Calculated properties

La4 O12 Si3 [R3̄] by DFT (PBE) (remark: doubtful) => hole mass (harmonic mean over directions) 1.568 m_e
Ge1 N4 Si1 Sn1 [Pm], +1% (001) biaxial strain by DFT (PBE) (remark: doubtful) => hole mass (harmonic mean over directions) 1.949 m_e